DFT results

crystal & symmetry & method & bulk modulus [GPa] \\
\hline
InSiSe & R-3m, no. 166 & DFT-r2SCAN & 25 \\
Ba4SrFeW2O12 & P2/m & r2SCAN+U & 122 \\
Al$_2$PtOs & P4/mmm, no. 123 & DFT-r2SCAN & 237 \\
AlCuTe$_2$ & P-4m2, no. 115 & DFT-r2SCAN & 57 \\